DFT results

Within r²SCAN ΔSCF on r²SCAN+rVV10 geometries, a surface Co atom (bonded to 9 Co, and to F and Mo of the adsorbate; level with the adsorbate-free surface's top heavy atom) beside reacted MoF6 (split into F5Mo (on Co) and F (on Co)) on adsorbate-free Co (0001) facet (surface concentration Γ = 1.19 nm⁻²) (remark: its lab check passed, but had no case like this; other products may be lower; about the mean of a spin-split line) is found to have a Co 2p3/2 CLS relative to the substrate component of -0.09 eV, a Co 2p3/2 BE shift from the substrate line (initial-state part only) of 0.09 eV and a relaxation contribution to the Co 2p3/2 chemical shift with respect to the substrate peak of -0.18 eV.
Within PW6B95-D3(BJ)//ωB97X-D3(BJ), the gas-phase reaction HfCp2Cl2 + SiF(OH)(OSiH3)2 → Hf(OSiF(OSiH3)2)Cp2Cl + HCl (second reactant: a molecular model of a silanol beside a fluoride; surface modeled: silica) (remark: not checked against measurements) is found to have an enthalpy of reaction at 298 K of -7.4 kJ mol⁻¹.
Within rev-vdW-DF2, Al(N(CH3)3) adsorbed on Pt(111) is found to have a Bader net charge Q_ads of 2.08 e, an adsorption-induced work function shift Δφ for a surface area of 1.29 nm² per adsorbate of -2.13 eV and a maximum harmonic vibrational wavenumber of the adsorbate of 3040 cm⁻¹.
the reaction SiH2OC(CH3)(CHC(CH3)(O))* → SiHOC(CH3)(CHC(CH3)(O))* + H* on Ir(211) was studied in harmonic transition-state theory on rev-vdW-DF2 (remark: this method missed its lab check on barriers; the saddle is mainly another motion than the bond's breaking), where its lg(k_rev/s⁻¹) at 300 °C, site-normalised, unit coverages equals -0.6.
Within PBE0-D3(BJ), gaseous YCp3(C2H4) is found to have a dipole moment of 2.07 D, a highest occupied molecular orbital (HOMO) energy of -5.48 eV, a theoretical energy difference between the LUMO and the HOMO of 4.52 eV, a zero-point vibrational energy (ZPVE) of 801.9 kJ mol⁻¹, a S⦵(298 K) of 571 J/(mol K) and a harmonic vibrational frequency of the most intense IR band of 794 cm⁻¹.
Substitutional Cu on the Si site in 4H-SiC (2b site, CN = 4 (C), d_avg = 1.89 Å) was studied in HSE06 (remark: less sure for a partly filled d or f shell; the host's gap may be too narrow; this method missed its lab check), where its (2-/3-) defect level above the top of the valence band equals 2.72 eV and its (2-/3-) defect level below the bottom of the conduction band equals 0.42 eV.
Within DLPNO-CCSD(T)/CBS//B3LYP-D4 plus ωB97M-V/SMD solvation, the aqueous oxidation of the Si-Si bond of SiF3-SiH3 (a cluster model of silicon) by HO2⁻ (3 further explicit waters, etchant at 1 mol/L, multistep oxidation) (remark: this method missed its lab check) is found to have an effective activation Gibbs energy at 25 °C (maximum rise above the lowest preceding minimum, reactants included) of 77.2 kJ mol⁻¹ and a log10(k_Eyring/s⁻¹) per bond at 25 °C with 1 mol/L etchant of -0.7.
The reaction Mo(PhEt)2 → C16H19Mo* + H* (by C-H scission, on the surface's metal atoms; Mo(PhEt)2 = bis(ethylbenzene)molybdenum) at a full inhibitor layer of butanethiol (bound by BuSH → C4H9S* + ½ H2; 5.6 per nm²) on bare TiN(100) (1.78 nm² cell) was studied in rev-vdW-DF2//r²SCAN+rVV10 (remark: not checked against measurements; from a constrained structure, not a true saddle; its electronic state is in doubt; the inhibitors move aside, over an unknown barrier; the reference layer relaxed to a lower form), where its activation energy from the adsorbed state equals 4.71 eV.
Within BEEF-vdW on rescaled rev-vdW-DF2 geometries, C in-diffusion at Co/Si-terminated CoSi2(110) (1.2 × 10¹⁴ C atoms/cm², from the preferred adsorption site to the preferred site up to 2.15 Å below the surface) (remark: not checked against measurements; a lower route may have been missed) is found to have an overall ΔE‡ (no ZPE correction) of 0.77 eV.
An O atom (neighbours Ga at 1.85 Å (which has 4 O), Zn at 1.96 Å (4 O), Zn at 2.03 Å (4 O), In at 2.35 Å (6 O)) in InGaZnO4 (amorphous) (non-defective cell, melt-quench realization 3, spectrum broadened by 1 eV, photon energies calibrated using the experimental ZnO peak) was studied in LAK with a full core hole on r²SCAN geometries (remark: not checked against measurements; a learned potential made the glass), where its O K-edge absorption cross section at the 1st of 3 peaks equals 1.01 Mb, its absolute height of the 2nd of 3 peaks in the oxygen K-edge absorption spectrum equals 1.12 Mb and its absolute height of the 3rd of 3 oxygen K-edge absorption peaks equals 0.33 Mb.
The reaction Sr* + 2 F* + H2(g) → Sr vacancy + SrHF(g) + HF(g) at a top Sr atom (originally bonded to 7 F) on SrF2(111) surface (surface area of 1.29 nm² per cell) was studied in RPBE//r²SCAN+rVV10 (remark: r2SCAN+rVV10 missed its lab check on which materials etch), where its overall ΔE per removed atom equals 7.19 eV.
An N atom (in C4H12N2Zr; bonded to 2 C and Zr; accepting an H bond from O; one of 2 alike) of the adsorbed product of the step O-H* + O-Zr(NMe2)3* → (O)2Zr(NMe2)2* + HNMe2 (earlier: Zr(NMe2)4 binds at O-H and loses NMe2 as HNMe2) on hydroxylated α-Al2O3(0001), with 15.3 bridging OH per nm² (coverage 0.73 per nm²) was studied in r²SCAN ΔSCF on r²SCAN+rVV10 geometries (remark: its lab check passed, but had no case like this; the product may have lower forms), where its N 1s binding energy (referenced to the vacuum level of the adsorbate-free surface, calibrated to one measured line) equals 401.58 eV.
one argon atom on free-standing single-layer hexagonal BN containing a single nitrogen vacancy (the relaxed defect's two sides differ, and one is called the upper, in its physisorption well on the upper side) was studied in r²SCAN+rVV10, where its net spin moment equals 1 μB.
Within r²SCAN with HSE06 band edges + a polaron self-interaction correction, substitutional As on the Se site in Zn4SeS3 (P-43m) (ordered alloy, at the chemical-potential limit that minimizes the defect formation energy, μ_As = -0.22 eV and μ_Se = -1.48 eV referenced to the elements) (remark: not checked against measurements) is found to have a charge-state 0 formation energy (E_F at the VB maximum) of 1.14 eV.
Substitutional In on the Ge site in rutile GeO2 (P4_2/mnm) (charge state -1, free-carrier scattering neglected, defect concentration 1 × 10²⁰ cm⁻³, directionally averaged) was studied in PBEsol (partly with r²SCAN force constants) + T-matrix and Boltzmann transport (remark: the same calculation in r2SCAN missed its lab check on dopants that give free carriers), where its lattice thermal conductivity at room temperature with defect scattering from the mass difference only equals 41.9 W/m·K.
Within CCSD(T)//ωB97X-D3(BJ), the electron-attachment-induced fragmentation of vapor-phase ZnBr2 into ZnBr⁻ and neutral Br (remark: not checked against measurements) is found to have a 0 K thermochemical threshold energy of 1.67 eV.
A Zn atom (bonded to 4 O; 3.53 Å from the defect) at an O vacancy (charge 0; the missing O was bonded to 2 In and 2 Zn; nearest metals In at 2.0 Å, Zn at 2.0 Å, Zn at 2.1 Å, In at 2.4 Å and Zn at 3.4 Å) in amorphous InZnO_x (In/Zn = 1/2) was studied in LAK on r²SCAN geometries (remark: such values missed their lab check; a learned potential made the glass; it may ionize in a larger cell; the sign means little, as η is near 1), where its ⁶⁷Zn quadrupole coupling C_Q (eQV_zz/h) equals 20.3 MHz.
Within HSE06, interstitial Cr (Cr_i) diffusion in α-quartz SiO2 (P3_221) (path: the lowest for long-range travel along one line, charge +2) (remark: the supercell may bias an open shell's anisotropy; not checked against measurements) is found to have a rate of change of the diffusion barrier with equibiaxial tensile strain in the (001) plane of -25 meV/%, a lowest (signed) strain coefficient of the migration energy among orientations, under uniaxial tension along [100] of -27 meV/% and an upper limit over orientations of the slope of hopping barrier versus tensile strain, uniaxial loading along [100] of -4 meV/%.
Within PBEsol on r²SCAN+rVV10 geometries, an unsupported 6-cation-layer HfO2 (-111) slab cleaved from the monoclinic P21/c phase (2 Hf of the outermost cation layer replaced by Dy, with 1 O vacancy, per 44 Å² cell, no adsorbates) (remark: the same calculation in r2SCAN+rVV10 missed its lab check) is found to have a segregation energy from the film's middle (negative if favorable) of -1.099 eV per Dy.
an extra Ir atom in fluorosilicate glass (SiOF) with 7% F (charge +1, Fermi level at mid-gap, mean over cells' lowest sites) was studied in r²SCAN+rVV10 on r²SCAN geometries (remark: not checked against measurements; the glass is a bond-switching model), where its E_sol (ref. bulk Ir) equals 6.00 eV and its solution energy referenced to the isolated Ir atom equals -1.58 eV.
Within r²SCAN with half a core hole, an O atom (neighbours Zn at 1.91 Å (which has 4 O), Zn at 1.98 Å (3 O), In at 2.11 Å (6 O)) in amorphous In-Ga-Zn oxide (In:Ga:Zn = 2:2:1) (defect-free, quenched sample 3, 1 eV broadening, energy scale calibrated to ZnO's measured peak) (remark: such values missed their lab check; a learned potential made the glass) is found to have a photon energy at which the O K-edge absorption cross section first reaches 0.25 Mb of 531.29 eV, a center of mass of the O K-edge XAS spectrum between 528 and 548 eV of 538.51 eV, an E_peak (O K-edge XAS, peak 1 of 3) of 533.2 eV, an O K-edge photoabsorption peak location (no. 2 of 3) of 538.1 eV and a position of the 3rd of 3 oxygen K-edge X-ray absorption peaks of 543.5 eV.
Within rev-vdW-DF2, WF6/W(110) (remark: an adsorbed state has a lower form, perhaps behind a barrier; some starts fell apart, so it may be short-lived) is found to have a shortest adsorbate-to-substrate F–W bond distance of 2.18 angstrom and a d_max(W-F) within the adsorbate of 1.99 angstrom.
Within rev-vdW-DF2//r²SCAN+rVV10, the reaction Si3H8(g) → Si2H5* + SiH3* (dissociative adsorption) at the two atoms of one dimer (bare Ge and bare Ge) on H/Si(001)-(2×1), H-covered everywhere but the reaction site (A = 2.36 nm² per surface cell) (remark: not checked against measurements) is found to have an adsorption energy of the reactant before it reacts (negative values mean binding) of -0.56 eV and an energy of the product relative to the separated reactants of -2.04 eV.
Within rev-vdW-DF2, the reaction RuO4* → RuO3* + O* on Al-terminated RuAl(100) precovered with 2.8 CH3 per nm² (in-plane cell area 1.07 nm²) (remark: the barrier may be too high, as the path starts above the reactants' lowest state) is found to have a Ru-O separation at the saddle point for the dissociating bond of 2.29 angstrom, a magnitude of the TS imaginary frequency with the slab atoms held fixed of 106 cm⁻¹, a transition-state net Bader charge of the adsorbate of -5.24 e and a zero-point vibrational energy correction to the forward reaction barrier of -0.06 eV.
a 5-layer stack of BN in Ab Ca Ab Ca Ab stacking (sites lettered from the bottom, anions in capitals) was studied in r²SCAN+rVV10, where its lattice parameter fixed to that of the isolated monolayer equals 2.498 angstrom, its electrostatic potential jump from the vacuum below to the vacuum above equals 0.0 mV and its out-of-plane polarization P_2D (positive upward) equals 0.000 pC/m.
the isolated neutral Ne–Au diatomic system (lowest state found, E_int/V_nn, with V_nn the nuclear repulsion energy) was studied in scalar-relativistic r²SCAN (remark: not checked against measurements), where its screening function at an interatomic distance of 0.6 Å equals 0.0348, its screening function at an interatomic distance of 0.7 Å equals 0.0237, its screening function at an interatomic distance of 0.8 Å equals 0.0165, its screening function at an interatomic distance of 0.9 Å equals 0.0116, its screening function at an interatomic distance of 1 Å equals 0.00817 and its screening function at an interatomic distance of 1.1 Å equals 0.00574.
Within r²SCAN on HSE06 geometries, a vacancy on the Zn sublattice paired with substitutional Sn on the Zn site in wurtzite ZnO (charge +1, spin 1/2, about C1 symmetry, nucleus: Zn with 4 O at 1.94 to 2.00 Å, 2.0 Å from the atom with the most spin) is found to have a ⁶⁷Zn quadrupolar coupling constant C_Q of 12.2 MHz and an atomic spin population (Voronoi partitioning) of 0.013 electrons.
Within RPBE + defect scattering theory, antisite Al on the Os sublattice in Os2Al3 (I4/mmm) (remark: not checked against measurements; spin-orbit coupling would change it) is found to have a Tr(Δρ_0)/(3c) (c → 0) of 53.7 μΩ cm per at.%.
(2,4-dimethylpentadienyl)(ethylcyclopentadienyl)ruthenium adsorbed on bare (0001) face of ruthenium (A = 1.01 nm² per cell) was studied in optB88-vdW//r²SCAN+rVV10 (remark: not checked against measurements; crowded by its periodic images; the adsorbed molecule has a nearly broken bond), where its adsorption energy for molecular (undissociated) adsorption, negative if favourable equals -2.52 eV.
Within ωB97M-V/C-PCM//B3LYP-D4, aqueous-phase Si–O cleavage of the borosilicate glass model Si(OH)3–OB(OH)2 by the HF/H3O⁺ combination (associative mechanism, 3 additional explicit waters, preformed etchant complex at 1 mol/L) (remark: this method missed its lab check; the change with temperature is unreliable) is found to have a log10(k_Eyring/s⁻¹) per bond at 80 °C with 1 mol/L pre-associated etchant of 3.2.
Within transition-state theory on ωB97M-V//r²SCAN+rVV10, aniline adsorbed on amorphous Si3N4 bearing 4.3 fluorine atoms and 4.3 NH groups per square nanometer (A = 1.16 nm² per cell) (remark: not checked against measurements; one patch of a glass that a learned potential made; the slab has a lower form) is found to have an E_a(molecular desorption, 250 °C) in the Arrhenius rate law of 0.84 eV, a base-10 logarithm of the rate constant for desorption of the intact molecule in s⁻¹ at 150 °C of 8.3, a base-10 logarithm of the rate constant for desorption of the intact molecule in s⁻¹ at 250 °C of 10.2, a base-10 logarithm of the rate constant for desorption of the intact molecule in s⁻¹ at 350 °C of 11.5 and a base-10 logarithm of the rate constant for desorption of the intact molecule in s⁻¹ at 450 °C of 12.4.
Within scalar-relativistic r²SCAN, an isolated pair of neutral Li and Cu atoms (lowest electronic state found, spin-unrestricted) is found to have a net number of unpaired electrons at 0.3 Å of 2, a net number of unpaired electrons at 0.35 Å of 2, a net number of unpaired electrons at 0.4 Å of 2, a net number of unpaired electrons at 0.45 Å of 2, a net number of unpaired electrons at 0.5 Å of 2 and a net number of unpaired electrons at 0.6 Å of 0.00.